Task: estimate the PET-OMat-S+D3(BJ) (machine-learned potential) result for InGa₃N₄ [No. 215].
Answer: energy of mixing from InN and GaN in the F-43m structure 41.52 meV/atom